a Si vacancy with added 3 H near the interface of Si4O5N2 on Si(001), 3.4 Å into the Si from interface 1 by HSE06 (remark: one site in one model; a nearby site is lower; a lower state of another sort isn't counted; a broken-symmetry spin state; not checked against measurements) → passivation energy relative to H2 molecules (negative if exothermic) with the Fermi level at Si midgap -2.69 eV
near-interface V_O–H complex for SiO2 on Si0.75Ge0.25(001) pseudomorphically strained to Si, 0.4 Å into the amorphous SiO2 from interface 1 by HSE06 (remark: one site in one model; its depth differs with its charge; not checked against measurements) → reaction energy ΔE of passivation by atom exchange with H2 molecules, for a Fermi level in the middle of the Si0.75Ge0.25 band gap (ΔE < 0 if exothermic) 0.88 eV
N on Si's site with added H near the interface of nitrided SiO2 on Si(001), 4.2 Å into the Si from interface 1 by HSE06 (remark: one site in one model; not checked against measurements) → passivation energy relative to H2 molecules (negative if exothermic) with the Fermi level at Si midgap -0.92 eV
C on N's site with added H near the interface of pseudomorphic Al0.25Ga0.75N on GaN(0001), 3.6 Å into the Al0.25Ga0.75N from interface 1, the Ga face, (0001), of GaN against Al0.25Ga0.75N by r²SCAN (remark: one site in one model; not checked against measurements) → reaction energy ΔE of passivation by atom exchange with H2 molecules, for a Fermi level in the middle of the GaN band gap (ΔE < 0 if exothermic) -0.28 eV
Al on Si's site with added H near the interface of nitrided SiO2 on the polar faces of 4H-SiC, 5.8 Å into the 4H-SiC from interface 1, the Si face, (0001), of 4H-SiC against nitrided SiO2 by HISS (remark: one site in one model; not checked against measurements) → reaction energy ΔE for passivation with H2 molecules as the atom reservoir (ΔE < 0 if exothermic, EF at midgap in 4H-SiC) 0.95 eV
As vacancy with extra H near the As-terminated In0.5Ga0.5As(001)/Al2O3 interface, 1.1 Å into the In0.5Ga0.5As from interface 1, the upper As-terminated (001) face of In0.5Ga0.5As against Al2O3 by HISS (remark: one site in one model; not checked against measurements) → reaction energy ΔE of passivation by atom exchange with H2 molecules, for a Fermi level in the middle of the In0.5Ga0.5As band gap (ΔE < 0 if exothermic) -0.71 eV
N on Si's site with added H near the interface of pseudomorphic Si0.75Ge0.25 on Si(001), 0.3 Å into the Si from interface 1 by HISS (remark: one site in one model; not checked against measurements) → reaction energy ΔE of passivation by atom exchange with H2 molecules, for a Fermi level in the middle of the Si0.75Ge0.25 band gap (ΔE < 0 if exothermic) -0.76 eV